When Sc2Ni2Ge [C2/c] is calculated with DFT (r2SCAN), the reflectance (450 nm) is 48 %, the reflectance (550 nm) is 48 %, the reflectance (633 nm) is 52 % and the reflectance (650 nm) is 53 %.